Computed values

Crystal  System  Theory  Remark  Result
reaction HCOOH* → HCO* + OH* on Ru(0001) precovered with 1.9 (EtCp) per nm²  slab cell with a surface area of 1.59 nm²  RPBE//rev-vdW-DF2  -  intrinsic activation energy of the surface step, from the adsorbed reactant 0.55 eV
ring cleavage of cyclo[BBB]* to give BBB* on the (321) facet of Mo  -  r2SCAN+rVV10//rev-vdW-DF2  the same calculation in rev-vdW-DF2 missed its lab check  intrinsic activation energy of the surface step, from the adsorbed reactant 0.13 eV
surface reaction SiH(ads) → H(ads) + Si(ads) on Rh(111)  -  RPBE//rev-vdW-DF2  the saddle is mainly another motion than the bond's breaking  intrinsic activation energy of the surface step, from the adsorbed reactant 0.62 eV
the reaction AlH3(N(CH3)3)* → AlH2(N(CH3)3)* + H* on Al-terminated RuAl(100) precovered with 1.9 tmm per nm²  1.07 nm² cell, tmm: trimethylenemethane  optB88-vdW//rev-vdW-DF2  the same calculation in rev-vdW-DF2 missed its lab check on clean surfaces' barriers  intrinsic activation energy of the surface step, from the adsorbed reactant 0.95 eV; E$_{TS}$ − E(gas-phase reactant) -1.21 eV; change in apparent activation energy relative to the clean surface, both measured from the gas phase 0.00 eV